First-principles data

- wurtzite GaN in P63mc, B on Ga's site next to Zn on Ga's site, charge 0, spin 1/2, about C1 symmetry, nucleus: Ga with 4 N at 1.92 to 1.94 Å, 1.94 Å from the atom with the most spin: DD-PBE0 on HSE06 geometries (remark: the isotropic part lacks core polarization) A_iso(⁶⁹Ga) -91.6 MHz, axial hyperfine coupling constant b of ⁶⁹Ga (with A∥ = a + 2b) 3.17 MHz
- monoclinic gallium sesquioxide, Ti_Ga–Hᵢ pair, charge +1, spin 1/2, on the Ga site with 6 O at a mean 2.00 Å, about C1 symmetry, nucleus: Ga with 4 O at 1.83 to 1.86 Å, 3.33 Å from the atom with the most spin: DD-PBE0 on HSE06 geometries (remark: rough, as it's sensitive to the k-mesh; the isotropic part lacks core polarization) A_iso(⁶⁹Ga) 38.8 MHz, axial hyperfine coupling constant b of ⁶⁹Ga (with A∥ = a + 2b) 1.48 MHz
- ZB gallium monoarsenide, Si_As–Zn_Ga pair, charge -1, spin 1/2, about C3v symmetry, nucleus: Ga with 1 Si at 2.38 Å and 3 As at 2.46 to 2.49 Å, 2.38 Å from the atom with the most spin, mean of 3 alike: DD-PBE0 on HSE06 geometries (remark: the isotropic part lacks core polarization) A_iso(⁶⁹Ga) -12.3 MHz, axial hyperfine coupling constant b of ⁶⁹Ga (with A∥ = a + 2b) 3.31 MHz